First-principles data

Crystal; Method; Lattice energy relative to the quartz form [kJ/mol per T]
LAU-type SiO2 at 216 K and 3 bar; PBE-D3(BJ); 11.5